First-principles data

crystal, space group, system, functional, remark, ⁹³Nb quadrupolar coupling constant (CQ) [MHz]
monoclinic HfO2, "P2_1/c, #14", "(Nb_Hf–La_Hf) defect complex, charge +2, spin 1, about C1 symmetry, nucleus: Nb with 7 O at 1.87 to 2.27 Å, part of the defect, 7.77 Å from the atom with the most spin", DD-PBE0 on HSE06 geometries, "not checked against measurements; the sign means little, as η is near 1", 74.2
monoclinic ZrO2, "P2_1/c, #14", "(Nb_Zr–Ge_Zr) defect complex, charge 0, spin 1/2, about C1 symmetry, nucleus: Nb with 7 O at 1.94 to 2.30 Å, part of the defect, 3.88 Å from the atom with the most spin", PBEsol on HSE06 geometries, not checked against measurements; this charge is never the stable one, -73.0